DFT results

At the TASK level, a Ga dangling bond (backed by three As) near the interface of Al2O3 on In0.5Ga0.5As(110) (0.8 Å into the In0.5Ga0.5As from interface 2, the lower (110) face of In0.5Ga0.5As against Al2O3) (remark: one site in one model; one charge is only metastable; the same calculation in HSE06 failed its lab check on Si and SiC) shows a Fermi level position above the In₀.₅Ga₀.₅As VBM where the stable charge state changes between +1 and 0 of 1.09 eV and a Fermi level position above the In₀.₅Ga₀.₅As VBM where the stable charge state changes between 0 and -1 of 1.29 eV.